Relaxed structures from a DFT study of an ordered monolayer of the sulfonic acid C10H5F17O3S (R-SO3H → RSO3* + H*, R = 1H,1H,2H,2H-perfluorodecyl, H* on a surface anion) on bare rutile TiO2(110)

They can include metastable forms, forms that only their symmetry keeps from distorting, and reference structures, such as a clean host or a free molecule. Many lattices were held, and may come from another functional. Learned potentials proposed many of the starting structures, and made any amorphous part.

A slab (20 C, 34 F, 16 H, 45 O, 2 S and 18 Ti atoms), relaxed in rev-vdW-DF2 with the first 27 atoms held:
135
Lattice="7.142 5.2301 0 -3.8299 5.23 0 0 0 42" pbc="T T F"
H -3.136 5.734 1
H -0.756 7.477 1
H 1.625 9.221 1
H -0.01 4.998 1.433
H 2.371 6.741 1.433
O -1.346 6.812 1.391
H 4.751 8.485 1.433
O 1.035 8.555 1.391
O 3.415 10.299 1.391
O -1.915 2.615 2.001
O 0.466 4.358 2.001
O 2.846 6.102 2.001
Ti 0 0 3.27
Ti 2.381 1.743 3.27
O 0.441 1.895 3.27
Ti -0.725 3.487 3.27
Ti 4.761 3.487 3.27
O 2.821 3.639 3.27
O -1.89 5.078 3.27
Ti 1.656 5.23 3.27
O 5.202 5.382 3.27
O 0.491 6.821 3.27
Ti 4.037 6.973 3.27
O 2.871 8.565 3.27
O -1.915 2.615 4.538
O 0.466 4.358 4.538
O 2.846 6.102 4.538
O -3.815 5.214 5.307
O -1.418 6.97 5.301
O 0.958 8.705 5.322
O 0.041 2.452 6.549
O 2.418 4.197 6.545
O 4.8 5.941 6.541
Ti -2.611 6.096 6.47
Ti -1.904 2.599 6.579
Ti 0.484 4.352 6.573
O -1.46 4.498 6.554
Ti 2.863 6.09 6.609
O 0.925 6.243 6.563
Ti -0.205 7.863 6.587
O 3.302 7.984 6.563
Ti 2.127 9.568 6.597
O -1.425 6.959 7.841
O 4.773 3.498 7.894
O -3.813 5.222 7.863
O 0.493 4.35 8.537
O 5.219 7.809 8.537
O 2.866 6.081 8.557
Ti -0.718 3.456 9.694
O -1.85 5.036 9.728
Ti -1.392 6.938 9.726
O 0.477 1.881 9.823
O 2.81 3.603 9.85
Ti -3.788 5.217 9.756
Ti 1.693 5.251 9.925
O 5.252 5.393 9.892
O 0.521 6.823 9.887
O 2.877 8.564 9.929
Ti 4.746 3.542 9.983
Ti 3.968 6.942 9.953
O -1.863 2.609 11.13
O 0.452 4.303 11.131
O 2.852 6.067 11.09
O -1.446 6.726 11.817
O 4.595 3.645 11.887
H 0.602 3.697 11.904
O -3.456 5.298 11.856
H 5.547 7.342 11.942
S 1.173 1.085 12.599
O 0.403 2.256 13.014
H 2.469 5.083 13.031
O 5.106 5.721 13.132
S 4.664 4.344 13.261
H 2.529 3.421 13.699
H -1.606 4.527 13.675
C 2.95 4.432 13.773
C -2.006 5.487 14.041
O 1.57 8.713 14.16
H -1.173 6.123 14.386
H 3.194 9.994 14.722
C -3.083 5.321 15.11
C 2.835 5.025 15.189
H 2.085 5.831 15.206
H 0.406 1.077 15.459
H 3.785 5.473 15.526
F -2.235 3.245 15.904
F 1.153 3.484 15.865
F 3.272 2.876 16.111
C 2.421 3.96 16.181
C -2.541 4.539 16.291
F -1.37 5.101 16.757
F 2.508 8.95 17.049
C 3.571 9.704 17.469
F -0.184 0.521 17.701
C 2.385 4.464 17.653
F 1.683 5.64 17.678
F 3.675 4.719 18.039
F 2.126 2.203 18.38
F 0.372 3.557 18.525
F 4.703 7.915 18.563
C 1.727 3.474 18.672
C 4.106 9.118 18.819
F -2.105 4.749 19.318
F 2.226 7.834 19.497
C 2.988 8.887 19.906
F 6.031 4.771 19.987
C 2.092 3.761 20.169
F 3.321 3.222 20.423
F 2.153 5.109 20.366
F 0.641 1.94 20.719
C 1.05 3.158 21.178
F -0.026 3.996 21.234
F 4.399 7.517 21.259
C 3.55 8.586 21.344
F -2.897 4.447 21.778
F 1.622 7.292 21.979
C 2.454 8.273 22.427
F 2.412 1.859 22.643
C 1.621 2.971 22.626
F 5.553 4.181 22.634
F 2.381 4.061 22.946
F -0.439 1.939 23.269
C 0.51 2.814 23.718
F 3.566 6.55 23.651
C 3.036 7.798 23.804
F -0.069 4.029 23.939
F 4.02 8.649 24.216
F 0.933 6.942 24.607
F -2.406 6.23 25.015
C 1.982 7.718 24.959
C 1.023 2.285 25.097
F 1.53 8.946 25.293
F 2.053 3.043 25.54
F 0.011 2.362 25.992
F 2.578 7.171 26.044

A slab (20 C, 34 F, 16 H, 45 O, 2 S and 18 Ti atoms), relaxed in rev-vdW-DF2 with the first 27 atoms held:
135
Lattice="7.142 5.2301 0 -3.8299 5.23 0 0 0 42" pbc="T T F"
H -3.136 5.734 1
H -0.756 7.477 1
H 1.625 9.221 1
H -0.01 4.998 1.433
H 2.371 6.741 1.433
O -1.346 6.812 1.391
H 4.751 8.485 1.433
O 1.035 8.555 1.391
O 3.415 10.299 1.391
O -1.915 2.615 2.001
O 0.466 4.358 2.001
O 2.846 6.102 2.001
Ti 0 0 3.27
Ti 2.381 1.743 3.27
O 0.441 1.895 3.27
Ti -0.725 3.487 3.27
Ti 4.761 3.487 3.27
O 2.821 3.639 3.27
O -1.89 5.078 3.27
Ti 1.656 5.23 3.27
O 5.202 5.382 3.27
O 0.491 6.821 3.27
Ti 4.037 6.973 3.27
O 2.871 8.565 3.27
O -1.915 2.615 4.538
O 0.466 4.358 4.538
O 2.846 6.102 4.538
O -3.814 5.219 5.317
O -1.433 6.962 5.3
O 0.957 8.716 5.306
O 0.036 2.456 6.542
Ti -0.238 7.843 6.485
Ti -1.902 2.604 6.58
O 2.421 4.201 6.553
Ti 0.485 4.354 6.568
O -1.462 4.501 6.552
O 4.8 5.944 6.551
Ti -2.639 6.08 6.568
Ti 2.862 6.101 6.618
O 0.92 6.245 6.557
O 3.306 7.99 6.554
Ti 2.158 9.596 6.59
O -1.442 6.971 7.841
O -3.815 5.227 7.891
O 0.96 8.697 7.855
O 0.46 4.351 8.53
O 2.878 6.115 8.55
O 5.229 7.838 8.55
Ti 2.39 1.758 9.733
Ti -0.74 3.503 9.711
O 2.841 3.654 9.745
O 0.492 6.783 9.786
Ti 0.951 8.71 9.763
Ti 0.01 0.012 9.929
O 0.448 1.886 9.87
O -1.871 5.085 9.877
Ti 1.72 5.267 9.89
O 5.207 5.362 9.882
O 2.886 8.565 9.89
Ti 4 6.945 9.987
O -1.875 2.627 11.134
O 0.492 4.299 11.133
O 2.844 6.078 11.099
O 2.515 1.981 11.773
O 0.771 8.524 11.819
H 0.786 3.726 11.878
O 7.095 5.213 11.904
H -1.386 2.396 11.994
S 3.514 2.673 12.658
O -0.288 2.092 13.126
H 0.054 5.655 13.199
S 0.084 0.669 13.26
H 1.558 6.626 13.303
O 2.893 3.623 13.545
C 0.494 6.586 13.583
H 4.994 5.281 13.652
O -2.473 5.62 13.872
C 5.925 5.119 14.217
H 2.326 9.273 14.206
C 0.256 6.737 15.08
H -0.817 6.672 15.307
F 0.485 4.393 15.485
F 2.329 5.643 15.505
H 0.629 7.703 15.456
C 5.768 5.664 15.643
H 5.74 6.766 15.652
C 0.979 5.633 15.826
H 4.791 5.312 16.009
F 3.492 9.182 16.299
F 0.776 0.846 16.611
C 6.848 5.214 16.629
C 0.871 5.811 17.366
F 2.413 4.004 17.683
F -0.422 6.122 17.675
F 1.657 6.884 17.694
F 5.157 4.446 18.121
C 6.344 5.132 18.109
F 0.292 3.665 18.214
C 1.301 4.58 18.233
F 6.11 6.408 18.549
F -2.38 4.828 18.892
F 3.419 8.298 18.876
C 3.484 9.641 19.111
C 1.635 4.99 19.717
F 2.88 5.544 19.72
F 0.724 5.926 20.125
F 2.395 2.804 20.244
C 3.147 9.897 20.628
C 1.602 3.803 20.738
F 0.317 3.359 20.828
F 5.63 4.803 20.779
F 0.437 0.599 21.011
F 4.829 8.26 21.113
F 2.705 7.733 21.525
C 3.633 8.734 21.569
F 3.348 4.661 22.143
C 2.074 4.175 22.19
F 1.244 5.152 22.664
F -0.908 7.248 22.764
C 3.823 9.163 23.063
C 2.067 2.986 23.207
F -2.16 4.649 23.167
F 0.808 2.467 23.297
F 2.776 9.956 23.436
F 4.671 6.962 23.505
C 3.901 7.949 24.052
F 2.643 7.466 24.26
C 2.512 3.359 24.662
F 3.781 3.824 24.684
F 1.695 4.289 25.202
F 2.451 2.239 25.42
F -1.304 3.3 25.357
C 4.512 8.297 25.448
F 3.906 9.388 25.972
F 4.318 7.248 26.281

A slab (20 C, 34 F, 16 H, 45 O, 2 S and 18 Ti atoms), relaxed in rev-vdW-DF2 with the first 27 atoms held:
135
Lattice="7.142 5.2301 0 -3.8299 5.23 0 0 0 42" pbc="T T F"
H -3.136 5.734 1
H -0.756 7.477 1
H 1.625 9.221 1
H -0.01 4.998 1.433
H 2.371 6.741 1.433
O -1.346 6.812 1.391
H 4.751 8.485 1.433
O 1.035 8.555 1.391
O 3.415 10.299 1.391
O -1.915 2.615 2.001
O 0.466 4.358 2.001
O 2.846 6.102 2.001
Ti 0 0 3.27
Ti 2.381 1.743 3.27
O 0.441 1.895 3.27
Ti -0.725 3.487 3.27
Ti 4.761 3.487 3.27
O 2.821 3.639 3.27
O -1.89 5.078 3.27
Ti 1.656 5.23 3.27
O 5.202 5.382 3.27
O 0.491 6.821 3.27
Ti 4.037 6.973 3.27
O 2.871 8.565 3.27
O -1.915 2.615 4.538
O 0.466 4.358 4.538
O 2.846 6.102 4.538
O -3.798 5.227 5.3
O -1.428 6.97 5.321
O 0.946 8.702 5.304
O 4.8 5.942 6.541
Ti 2.147 9.585 6.464
O 0.039 2.458 6.551
Ti -1.896 2.607 6.577
O 2.416 4.198 6.552
Ti 0.479 4.35 6.605
O -1.46 4.499 6.555
Ti -2.584 6.117 6.594
Ti 2.856 6.089 6.575
O 0.923 6.243 6.553
Ti -0.259 7.821 6.597
O 3.301 7.989 6.56
O -3.816 5.237 7.844
O -1.418 6.956 7.893
O 0.948 8.716 7.856
O -1.888 2.616 8.539
O 2.837 6.073 8.533
O 0.47 4.349 8.556
Ti 0.005 0.04 9.728
O 5.196 5.405 9.73
Ti 4.032 6.961 9.693
Ti 0.956 8.73 9.743
O 2.892 8.576 9.819
O 0.476 1.898 9.902
Ti -0.667 3.494 9.935
O 2.847 3.621 9.914
O -1.904 5.056 9.878
Ti 1.63 5.148 9.938
O 0.543 6.838 9.87
Ti -1.375 6.923 10.005
O 0.462 4.354 11.089
O 2.875 6.126 11.126
O 5.189 7.814 11.135
O 6.909 5.27 11.811
O 4.94 3.774 11.858
H 2.457 6.513 11.936
O -1.255 6.809 11.895
H 4.656 8.152 11.899
S 2.304 9.488 12.606
H -2.105 4.803 13.06
O 0.857 6.502 13.147
O 3.191 8.417 13.052
H -0.438 4.188 13.263
S -0.586 6.542 13.274
H 4.859 5.979 13.441
C -1.189 4.888 13.657
C 5.5 5.251 13.964
O 2.67 2.247 14.215
H 6.376 5.792 14.354
H 4.062 3.736 14.671
C 4.704 4.539 15.063
C -1.513 4.671 15.135
F -0.117 2.748 15.248
H -2.42 4.051 15.204
H 4.033 5.287 15.521
H -1.725 5.625 15.642
F 2.573 8.208 15.703
C -0.427 3.935 15.896
F 0.737 4.666 15.973
C 1.76 9.226 16.167
F 6.434 4.998 16.618
F 0.07 7.745 16.934
F -1.966 2.712 17.191
C -0.908 3.577 17.336
C 0.97 8.668 17.393
F 0.835 1.956 17.672
F 4.104 4.477 17.95
F -1.369 4.731 17.912
F 2.347 6.815 17.952
C 0.139 2.94 18.316
C 1.865 7.977 18.485
F 1.013 3.919 18.686
F 2.916 8.799 18.782
F 5.87 6.467 19.196
C -0.535 2.314 19.596
F 0.02 6.897 19.556
C 1.129 7.648 19.831
F -1.37 3.251 20.139
F -2.658 6.008 20.222
F 2.442 5.7 20.297
F 4.57 3.594 20.399
C 0.445 1.822 20.72
C 2.016 6.861 20.866
F 1.296 2.832 21.062
F 3.105 7.629 21.174
F 5.812 5.754 21.693
F 0.346 5.534 21.931
C -0.297 1.351 22.028
C 1.279 6.495 22.204
F -2.859 4.614 22.507
F -0.806 2.453 22.656
F 0.644 7.598 22.697
F 3.066 5.005 22.805
C 0.615 0.585 23.043
F 1.743 1.319 23.282
C 2.239 5.959 23.323
F 2.996 6.996 23.789
F 0.886 4.181 24.218
F 5.917 4.872 24.277
C -0.049 0.292 24.43
C 1.512 5.327 24.554
F -0.264 1.431 25.121
F -3.04 4.737 25.145
F 0.606 6.187 25.072
F 2.438 5.049 25.501

A slab (10 C, 17 F, 9 H, 29 O, 1 S and 12 Ti atoms), relaxed in rev-vdW-DF2 with the first 18 atoms held:
78
Lattice="4.7614 3.4867 0 -3.8299 5.23 0 0 0 42" pbc="T T F"
H -3.136 5.734 1
H -0.756 7.477 1
H -0.01 4.998 1.433
H 2.371 6.741 1.433
O -1.346 6.812 1.391
O 1.035 8.555 1.391
O -1.915 2.615 2.001
O 0.466 4.358 2.001
Ti 0 0 3.27
Ti 2.381 1.743 3.27
O 0.441 1.895 3.27
Ti -0.725 3.487 3.27
O 2.821 3.639 3.27
O -1.89 5.078 3.27
Ti 1.656 5.23 3.27
O 0.491 6.821 3.27
O -1.915 2.615 4.538
O 0.466 4.358 4.538
O -3.818 5.215 5.316
O -1.424 6.969 5.317
O 0.029 2.443 6.541
O -1.457 4.509 6.549
Ti -2.619 6.091 6.531
Ti -0.239 7.836 6.545
Ti -1.903 2.612 6.562
O 2.434 4.203 6.566
O 0.913 6.245 6.572
Ti 0.48 4.339 6.676
O 2.362 1.75 7.872
O -3.784 5.208 7.88
O -1.892 2.658 8.535
O 0.477 4.308 8.552
Ti 2.35 1.786 9.773
O 2.861 3.659 9.786
Ti -3.787 5.171 9.785
Ti 1.731 5.252 9.817
O 0.459 6.786 9.817
O 0.433 1.863 9.938
O -1.863 5.108 9.937
Ti -0.762 3.449 9.978
O 2.821 6.09 11.063
O 0.504 4.37 11.162
O 2.444 2.074 11.887
O 0.816 8.426 11.892
H 0.333 4.944 11.96
S -0.121 7.538 12.648
O 0.462 6.276 13.09
H -0.431 1.552 13.447
H 2.555 5.191 13.442
C 3.409 4.758 13.982
C 3.302 3.232 14.126
H 2.294 2.903 14.416
F -2.085 3.977 14.629
H 0.19 8.082 14.868
F 0.032 3.809 15.231
C -1.294 1.839 15.385
C -1.238 3.395 15.532
F -0.168 1.356 16.03
F 2.371 4.89 16.103
F -1.25 6.145 16.368
C -1.643 3.881 16.981
F 1.753 7.437 17.019
C -1.06 5.271 17.405
F 0.275 5.121 17.627
F -1.221 2.963 17.895
F 2.944 2.826 18.191
F 0.821 0.905 18.51
C -1.691 5.863 18.719
C -1 7.179 19.233
F -1.586 4.913 19.695
F 0.248 6.872 19.694
F 0.892 3.198 19.871
F 3.193 4.761 20.186
C 2.038 2.666 20.383
C 2.805 3.833 21.087
F 1.712 1.751 21.344
F 3.888 3.381 21.753
F 1.967 4.416 21.975

A slab (10 C, 17 F, 9 H, 29 O, 1 S and 12 Ti atoms), relaxed in rev-vdW-DF2 with the first 18 atoms held:
78
Lattice="-6.2106 3.4867 0 -4.7614 -3.4867 0 0 0 42" pbc="T T F"
H -10.278 0.504 1
H -7.898 2.247 1
H -7.152 -0.232 1.433
H -4.771 1.511 1.433
O -8.488 1.582 1.391
O -6.107 3.325 1.391
O -6.676 -0.872 2.001
O -4.296 0.872 2.001
Ti -2.381 -1.743 3.27
O -4.321 -1.591 3.27
O -9.032 -0.152 3.27
Ti -5.486 0 3.27
Ti 0 0 3.27
O -1.94 0.152 3.27
O -6.651 1.591 3.27
Ti -3.105 1.743 3.27
O -6.676 -0.872 4.538
O -4.296 0.872 4.538
O -10.951 -0.008 5.319
O -8.58 1.738 5.32
Ti -7.385 2.608 6.531
O -4.724 -1.038 6.562
Ti -6.664 -0.876 6.558
O -8.602 -0.719 6.561
O -2.334 0.715 6.559
Ti -9.763 0.865 6.551
O -6.225 1.019 6.555
Ti -4.284 0.863 6.682
O -8.565 1.73 7.887
O -6.207 3.48 7.876
O -6.668 -0.852 8.538
O -4.28 0.873 8.55
Ti -2.4 -1.738 9.796
O -4.305 -1.57 9.806
Ti -6.214 3.47 9.774
Ti -7.786 -1.7 9.864
O -9.045 -0.166 9.86
Ti -5.512 -0.025 9.938
O -1.946 0.129 9.905
O -6.65 1.61 9.933
O -6.658 -0.879 11.068
O -4.276 0.882 11.166
O -4.698 -3.269 11.859
O -2.623 -1.919 11.953
H -4.413 1.48 11.955
S -9.671 0.541 12.64
O -8.949 -0.665 13.029
H -5.584 -0.94 13.265
H -4.12 -0.079 13.841
C -4.809 -0.913 14.048
C -4.043 -2.235 14.156
H -4.671 -3.036 14.574
F -6.708 1.216 14.66
H -3.146 -2.141 14.783
C -5.483 -0.696 15.394
F -6.588 -1.523 15.514
C -5.958 0.748 15.71
F -4.847 1.54 15.823
F -4.604 -1.032 16.406
F -8.13 0.614 16.717
F -0.691 -0.274 16.76
C -6.819 0.86 17.034
C -6.729 2.257 17.725
F -6.412 -0.074 17.934
F -2.788 -0.736 18.245
F -5.49 2.391 18.28
C -1.592 -0.99 18.846
F -5.388 -2.294 19.059
F -7.927 1.368 19.604
F -3.23 1.495 19.598
C -1.226 0.212 19.794
C -2.472 0.826 20.513
F -0.342 -0.229 20.737
F -3.211 -0.19 21.052
F -6.088 -0.672 21.208
C -6.908 -1.649 21.658
F -8.065 -1.087 22.078
F -6.325 -2.267 22.707

A slab (10 C, 17 F, 9 H, 29 O, 1 S and 12 Ti atoms), relaxed in rev-vdW-DF2 with the first 18 atoms held:
78
Lattice="4.7614 3.4867 0 -3.8299 5.23 0 0 0 42" pbc="T T F"
H -3.136 5.734 1
H -0.756 7.477 1
H -0.01 4.998 1.433
H 2.371 6.741 1.433
O -1.346 6.812 1.391
O 1.035 8.555 1.391
O -1.915 2.615 2.001
O 0.466 4.358 2.001
Ti 0 0 3.27
Ti 2.381 1.743 3.27
O 0.441 1.895 3.27
Ti -0.725 3.487 3.27
O 2.821 3.639 3.27
O -1.89 5.078 3.27
Ti 1.656 5.23 3.27
O 0.491 6.821 3.27
O -1.915 2.615 4.538
O 0.466 4.358 4.538
O -3.817 5.216 5.317
O -1.425 6.971 5.317
O 0.03 2.443 6.545
O -1.459 4.508 6.546
Ti -2.616 6.099 6.528
Ti -0.235 7.841 6.55
Ti -1.904 2.614 6.56
O 2.433 4.203 6.568
O 0.915 6.246 6.569
Ti 0.477 4.343 6.677
O 2.368 1.741 7.872
O -3.787 5.207 7.883
O -1.896 2.661 8.537
O 0.47 4.318 8.55
Ti 2.347 1.778 9.775
O 2.85 3.656 9.78
Ti 1.727 5.251 9.821
O 0.462 6.793 9.833
Ti 0.961 8.666 9.787
O 0.434 1.867 9.929
O -1.872 5.105 9.945
Ti -0.768 3.451 9.976
O 2.829 6.083 11.066
O 0.506 4.365 11.156
O 2.434 2.052 11.884
H 0.349 4.953 11.95
O 0.767 8.477 11.911
S -0.13 7.528 12.639
O 0.504 6.275 13.034
H 3.536 5.082 13.218
C 3.058 4.626 14.1
H 1.99 4.876 14.064
C 3.288 3.109 14.169
H 2.419 2.563 14.561
F -1.193 3.989 14.574
H 0.325 8.089 14.798
C -1.087 1.733 15.349
F 0.3 1.659 15.271
C -1.465 3.211 15.668
F 1.944 6.73 15.892
F 3.306 4.471 16.447
F 0.595 4.018 16.523
F -1.086 6.118 16.495
C -0.702 3.813 16.908
C -1.257 5.171 17.468
F -2.588 5.044 17.735
F -0.717 2.907 17.927
F 3.094 2.753 18.331
F 0.803 5.684 18.579
C -0.546 5.65 18.794
C -1.01 7.063 19.298
F 1.469 1.796 19.505
F -0.816 4.745 19.778
F 3.393 4.688 20.171
F 1.021 7.566 20.466
C -0.335 7.548 20.626
C 3.065 3.754 21.088
F 1.734 3.812 21.316
F -0.653 6.688 21.636
F 3.714 4.036 22.241

A slab (20 C, 34 F, 20 H, 71 O, 2 S and 30 Ti atoms), relaxed in rev-vdW-DF2 with the first 45 atoms held:
177
Lattice="11.9034 8.7167 0 -3.8299 5.23 0 0 0 42" pbc="T T F"
H -3.136 5.734 1
H -0.756 7.477 1
H 1.625 9.221 1
H 4.006 10.964 1
H 6.386 12.707 1
H -0.01 4.998 1.433
H 2.371 6.741 1.433
O -1.346 6.812 1.391
H 4.751 8.485 1.433
O 1.035 8.555 1.391
H 7.132 10.228 1.433
O 3.415 10.299 1.391
O 5.796 12.042 1.391
H 9.513 11.971 1.433
O 8.177 13.785 1.391
O -1.915 2.615 2.001
O 0.466 4.358 2.001
O 2.846 6.102 2.001
O 5.227 7.845 2.001
O 7.608 9.588 2.001
Ti 0 0 3.27
Ti 2.381 1.743 3.27
O 0.441 1.895 3.27
Ti -0.725 3.487 3.27
Ti 4.761 3.487 3.27
O 2.821 3.639 3.27
O -1.89 5.078 3.27
Ti 1.656 5.23 3.27
Ti 7.142 5.23 3.27
O 5.202 5.382 3.27
O 0.491 6.821 3.27
Ti 4.037 6.973 3.27
Ti 9.523 6.973 3.27
O 7.583 7.125 3.27
O 2.871 8.565 3.27
Ti 6.417 8.717 3.27
O 9.964 8.869 3.27
O 5.252 10.308 3.27
Ti 8.798 10.46 3.27
O 7.633 12.052 3.27
O -1.915 2.615 4.538
O 0.466 4.358 4.538
O 2.846 6.102 4.538
O 5.227 7.845 4.538
O 7.608 9.588 4.538
O -3.801 5.224 5.313
O -1.441 6.951 5.306
O 0.954 8.708 5.304
O 3.35 10.464 5.321
O 5.697 12.183 5.324
O 0.051 2.45 6.549
O 2.426 4.193 6.544
Ti -0.262 7.826 6.468
O 9.571 9.427 6.538
Ti 2.18 9.609 6.487
O 8.07 11.483 6.542
Ti 6.886 13.056 6.508
Ti 0.488 4.358 6.584
O -1.457 4.508 6.565
O 4.793 5.929 6.556
Ti -2.643 6.083 6.566
O 0.917 6.248 6.552
O 7.185 7.682 6.58
O 3.29 7.989 6.564
Ti 7.617 9.575 6.642
O 5.676 9.735 6.586
Ti 4.535 11.328 6.62
Ti 9.991 11.317 6.586
Ti 2.863 6.1 6.668
Ti 5.238 7.828 6.671
O 0.945 8.702 7.843
O -3.819 5.213 7.869
O 7.122 5.215 7.886
O -1.408 6.981 7.868
O 5.735 12.204 7.88
O 0.512 4.356 8.536
O 7.651 9.615 8.539
O 10.001 11.304 8.53
O 2.842 6.092 8.577
O 5.203 7.816 8.555
Ti 0.952 8.703 9.632
Ti -0.686 3.458 9.668
O 0.467 1.885 9.79
O -1.858 5.07 9.814
Ti -3.81 5.21 9.767
Ti 7.119 5.268 9.84
Ti -1.425 6.967 9.764
O 7.609 7.135 9.784
O 5.236 10.299 9.82
Ti 5.712 12.183 9.827
Ti 6.387 8.708 9.95
O 10.004 8.852 9.929
O 7.655 12.057 9.921
O 2.869 3.622 9.96
Ti 1.766 5.279 9.999
O 5.192 5.339 9.958
O 0.51 6.844 9.964
Ti 4.061 7.005 10.05
O 2.849 8.582 9.983
Ti 8.735 10.379 9.974
O -1.853 2.621 11.121
O 0.444 4.313 11.11
O 5.274 7.847 11.121
O 7.606 9.567 11.099
O 2.853 6.1 11.154
O 2.196 1.625 11.899
H -2.037 3.143 11.935
O -3.615 5.351 11.894
O 7.272 5.508 11.9
O 5.54 12.046 11.863
H 0.029 4.588 11.96
S -2.4 5.809 12.629
S 8.355 6.122 12.741
H 7.147 8.145 12.886
O -1.549 4.692 13.049
C 7.596 7.475 13.634
H -0.03 2.03 13.715
F 1.903 4.091 13.658
O 5.112 10.435 13.677
H 9.554 8.404 13.843
C 0.762 1.359 14.08
F 8.126 10.464 14.068
H 6.802 7.033 14.255
C 8.677 8.174 14.469
H 0.288 0.531 14.624
H -0.994 7.081 14.633
F 3.506 6.151 14.791
C 1.806 2.079 14.947
C 1.608 3.584 14.906
C 8.163 9.483 15.043
F 0.285 3.891 15.167
F 1.352 6.369 15.283
H 9.006 7.522 15.294
F 6.895 9.334 15.543
F -2.556 3.624 15.699
C 2.556 5.902 15.736
F 2.798 8.716 15.799
F 10.358 9.944 15.841
F 3.734 3.839 15.938
H 1.707 1.757 15.994
C 2.463 4.35 15.954
C 9.037 10.031 16.21
F 4.804 7.965 16.396
C 8.764 11.517 16.625
F 7.42 11.754 16.63
F 4.407 10.792 16.727
C 3.508 8.111 16.793
C 2.917 6.682 17.05
F 1.918 4.105 17.189
F 8.853 9.226 17.302
F -1.283 5.135 17.627
F -3.493 5.344 17.717
F 3.844 5.959 17.745
F 1.785 6.801 17.808
C 4.457 10.25 17.982
C 9.337 11.882 18.042
C 3.475 9.032 18.064
F -1.336 2.591 18.187
F 2.205 9.506 18.229
F 5.722 9.812 18.23
C -2.413 4.71 18.268
F 6.89 6.872 18.616
C 7.975 6.167 19
F 8.496 11.379 18.992
F 1.533 2.169 19.054
F 9.036 7.005 19.054
F 3.814 8.291 19.16
C -2.319 5.12 19.779
F -0.399 6.535 19.823
C -1.751 6.565 19.989
F 3.93 10.891 20.236
F -3.568 5.055 20.325
F -1.505 4.237 20.428
C 1.783 1.954 21.392
F 0.473 2.249 21.527
F 2.496 3.094 21.521
F -1.682 6.326 22.373
